DFT (r2SCAN) predicts that Pb2SnHgTe4 (Cmmm) has an a of 8.991 angstrom, a unit-cell edge length b of 12.92 angstrom, a unit cell dimension c of 4.504 angstrom, a mass density of 7.899 g cm⁻³ and a mean NN distance of 3.173 angstrom. DFT (LDA) gives In2O (R-3m) a calculated energy band gap of 0.00 eV.